When NaAg3ZrTe4 (space group P-43m) is calculated with PBEsol, the me* is 1.00 m₀. When ordered Si1.5Ge0.5C3 (space group Cm) is calculated with r²SCAN (remark: doubtful: two programs disagree under PBEsol), the me* is 0.46 m₀. When Hf2N2Se (space group Immm) is calculated with LDA (remark: doubtful), the me* is 0.39 m₀. When BaPb3Te4 (space group Cmmm) is calculated with r²SCAN (remark: doubtful), the me* is 0.16 m₀.